Calculated properties

Formula & Symmetry & Theory & Theoretical electronic band gap [eV] \\
\hline
RbLiV$_{2}$O$_{6}$ & #15 & HSE06 hybrid DFT & 4.4 \\
CmI$_{2}$Br & #12 & HSE06 hybrid DFT & 3.8 \\
C$_{15}$H$_{21}$NO$_{3}$ & #4 & HSE06 hybrid DFT & 4.2 \\
C10H8I2N2Zn & C2/c & HSE06 hybrid DFT & 3.4 \\
BaSrIrO4 & I4mm & HSE06 hybrid DFT & 0.0 \\
Fr2Cu2F7 & C2/m & HSE06 hybrid DFT & 1.0 \\
C10H12N2O4Zn & P2/c & HSE06 hybrid DFT & 4.7 \\
Ce$_{2}$SbO$_{2}$ & #139 & HSE06 hybrid DFT & 0.0 \\